RPBE//rev-vdW-DF2 predicts that the dissociation step c-CH(SiCl2)CHCHCHCH(ad) → c-C5H5(ad) + SiCl2(ad) on the Si-terminated (011) face of MnP-structured RhSi (axis convention b < a < c) has an activation barrier from the adsorbed reactant of 0.81 eV.
r²SCAN+rVV10//rev-vdW-DF2 gives the surface reaction HF(ads) → F(ads) + H(ads) on Si-terminated C49-phase TiSi2(021) (a < c < b setting) (remark: the same calculation in rev-vdW-DF2 missed its lab check) an activation barrier from the adsorbed reactant of 0.03 eV and an energy of the transition state relative to the gas-phase reactant of -0.23 eV.
rev-vdW-DF2 predicts that CH2CHCCH2* → CH2CHCCH* + H* on Ir(211) (remark: this method missed its lab check) has an activation barrier from the adsorbed reactant of 0.51 eV.
rev-vdW-DF2 gives SiCl2F2* → SiCl2F* + F* on the Si-terminated tetragonal WSi2(112) surface (remark: this method missed its lab check) an activation barrier from the adsorbed reactant of 1.00 eV and an energy of the transition state relative to the gas-phase reactant of 0.67 eV.
optB88-vdW//rev-vdW-DF2 gives the reaction Ti(CH3CH(CH3)O)4* → Ti(CH3CH(CH3)O)3(CH3C(CH3)O)* + H* on Al-terminated Al3Ti(110) precovered with 5.9 CH3 per nm² (periodic surface cell of 1.87 square nanometres) (remark: the same calculation in rev-vdW-DF2 missed its lab check on clean surfaces' barriers; an adsorbed state may be short-lived; the barrier may be too low, as DFT didn't follow the whole path) an activation barrier from the adsorbed reactant of 1.85 eV.
rev-vdW-DF2 predicts that the reaction Al(N(CH3)2)(Cp)* → Al(Cp)* + N(CH3)2* on Al-terminated θ-CuAl2(001) (remark: this method missed its lab check) has an activation barrier from the adsorbed reactant of 0.88 eV.
rev-vdW-DF2 gives the dissociation of adsorbed SiClCH3 into adsorbed CH3 and SiCl on the Si-terminated TaSi2(10-12) surface (remark: this method missed its lab check; a lower path, on which other bonds change too, may exist) an activation barrier from the adsorbed reactant of 1.30 eV.
RPBE//rev-vdW-DF2 predicts that the reaction Ni(iPr-amd)2* → Ni(CH3CH(CH3)NC(CH3)NC(CH3)CH3)(iPr-amd)* + H* on Ni-terminated δ-Ni2Si(100) (axes b < a < c) (iPr-amd: N,N'-diisopropylacetamidinate) (remark: the barrier may be too low, as DFT didn't follow the whole path; the reactant is unbound in this method, so this means little) has an activation barrier from the adsorbed reactant of 1.11 eV.
RPBE//rev-vdW-DF2 gives the reaction SiH* → H* + Si* on Ni/Si-terminated NiSi(010) (axes b < a < c) an activation barrier from the adsorbed reactant of 0.22 eV.
r²SCAN+rVV10//rev-vdW-DF2 predicts that the dissociation of adsorbed CCCHCO into adsorbed CHCC and CO on the Si-terminated CoSi2(111) surface (remark: the same calculation in rev-vdW-DF2 missed its lab check) has an activation barrier from the adsorbed reactant of 0.98 eV.
RPBE//rev-vdW-DF2 predicts that the reaction cyclo[C(CH2CH3)(O)CHCHCHCHCH]* → PhEt* + O* on Mo(321) (PhEt: ethylbenzene) has an activation barrier from the adsorbed reactant of 0.53 eV.
r²SCAN+rVV10//rev-vdW-DF2 predicts that the reaction Ta(N(CH3)2)3(NH)* → Ta(HN(CH3)2)(N(CH3)2)2N* on N-terminated ε-TaN(10-11) (remark: the same calculation in rev-vdW-DF2 missed its lab check) has an activation barrier from the adsorbed reactant of 1.39 eV.
optB88-vdW//rev-vdW-DF2 gives the reaction CCHOH* → CHC* + OH* on Ru(0001) (remark: the same calculation in rev-vdW-DF2 missed its lab check) an activation barrier from the adsorbed reactant of 0.65 eV.
r²SCAN+rVV10//rev-vdW-DF2 gives the surface reaction Al(CH3)ClI* → Al(CH3)I* + Cl* on the Al-terminated γ-TiAl(110) surface (remark: the same calculation in rev-vdW-DF2 missed its lab check; the slab's lower magnetic state isn't used) an activation barrier from the adsorbed reactant of 0.24 eV and an energy of the transition state relative to the gas-phase reactant of -1.71 eV.
r²SCAN+rVV10//rev-vdW-DF2 predicts that the decomposition of the BN adsorbate to B and N adatoms on mixed Al/Rh-terminated RhAl(110) (remark: the same calculation in rev-vdW-DF2 missed its lab check) has an activation barrier from the adsorbed reactant of 1.90 eV.
r²SCAN+rVV10//rev-vdW-DF2 predicts that the surface reaction CHNH2* → CHNH* + H* on the Si-terminated IrSi(011) surface (axes b < a < c) (remark: the same calculation in rev-vdW-DF2 missed its lab check) has an activation barrier from the adsorbed reactant of 0.78 eV.
optB88-vdW//rev-vdW-DF2 predicts that the surface reaction CHOH* → HCO* + H* on the Si-terminated PtSi(011) surface (axes b < a < c) (remark: the same calculation in rev-vdW-DF2 missed its lab check) has an activation barrier from the adsorbed reactant of 0.41 eV.
optB88-vdW//rev-vdW-DF2 predicts that the reaction Mo(Cp)* → Mo* + (Cp)* on Si-terminated hexagonal MoSi2(10-11) (remark: the same calculation in rev-vdW-DF2 missed its lab check; only an estimate, as no saddle converged) has an activation barrier from the adsorbed reactant of 2.50 eV.
rev-vdW-DF2 predicts that CH2C(O)CHC(CH2)O* → CH2C(O)CHC(CH)O* + H* on Pt(111) (remark: this method missed its lab check) has an activation barrier from the adsorbed reactant of 0.85 eV.
rev-vdW-DF2 gives scission of surface-bound CHCHC into surface-bound CHC and CH on Rh(111) predosed with O to 7.9 atoms/nm² (periodic surface cell of 1.01 square nanometres) (remark: this method missed its lab check on clean surfaces' barriers; the layer rearranges into a higher form than its reference, and a lower one may exist; the search may have missed a lower arrangement of the layer) an activation barrier from the adsorbed reactant of 1.47 eV, a reverse activation barrier from the separately adsorbed products of 1.01 eV and an energy of the transition state less that on the clean surface, both relative to the gas of 2.00 eV.
r²SCAN+rVV10//rev-vdW-DF2 gives the bond-breaking step that turns adsorbed CH3CH(CH3)O into adsorbed CH3C(CH3)O plus hydrogen adatom on N/Ti-terminated TiN(100) (remark: the same calculation in rev-vdW-DF2 missed its lab check) an activation barrier from the adsorbed reactant of 1.38 eV.
r²SCAN+rVV10//rev-vdW-DF2 predicts that the reaction CH3C(CH2)CH3* → CH3C(CH2)CH2* + H* on Ru/Si-terminated CsCl-type RuSi(110) (remark: the same calculation in rev-vdW-DF2 missed its lab check) has an activation barrier from the adsorbed reactant of 0.88 eV and an energy of the transition state relative to the gas-phase reactant of -0.07 eV.
rev-vdW-DF2 predicts that the reaction Al(CH3CH(CH2)CH3)(acac)* → Al(CH3CH(CH2)CH3)* + acac* on Al/Sc-terminated Al3Sc(111) (acac: acetylacetonate) (remark: this method missed its lab check; DFT didn't follow the whole path) has an activation barrier from the adsorbed reactant of 0.52 eV.
optB88-vdW//rev-vdW-DF2 predicts that *MoO(NH)Cl3 → *MoOCl3 + *NH on β-Mo2N(001) (Mo/N-terminated) (remark: the same calculation in rev-vdW-DF2 missed its lab check) has an activation barrier from the adsorbed reactant of 1.04 eV.
r²SCAN+rVV10//rev-vdW-DF2 predicts that Ir(CH2CHCH2)(CO)(ads) → Ir(CO)(ads) + CH2CHCH2(ads) on mixed-terminated (Al/Ir) IrAl(110) (remark: the same calculation in rev-vdW-DF2 missed its lab check) has an activation barrier from the adsorbed reactant of 1.25 eV.
optB88-vdW//rev-vdW-DF2 predicts that the cyclo[C(CH2CH3)(SiI2)CHCHCHCH](a) → cyclo[C(CH2CH3)(SiI)CHCHCHCH](a) + I(a) step on a NiSi2(111) slab with Si termination (remark: the same calculation in rev-vdW-DF2 missed its lab check) has an activation barrier from the adsorbed reactant of 0.45 eV.
r²SCAN+rVV10//rev-vdW-DF2 predicts that the reaction Co(cyclo[CCHCHCHCH])* → Co* + cyclo[CCHCHCHCH]* on Al/Co-terminated CoAl(110) (remark: the same calculation in rev-vdW-DF2 missed its lab check; the energy of spin polarization is rev-vdW-DF2's; the saddle has no imaginary mode on a rigid slab; may be too high, as its change with spin is borrowed; the slab's lower magnetic state isn't used) has an activation barrier from the adsorbed reactant of 1.12 eV.
RPBE//rev-vdW-DF2 predicts that the reaction Ti(cyclo[CCHCHCHCH])(N(CH3)2)3* → Ti(N(CH3)2)3* + cyclo[CCHCHCHCH]* on Si-terminated TiSi(210) (axes b < c < a) has an activation barrier from the adsorbed reactant of 0.86 eV.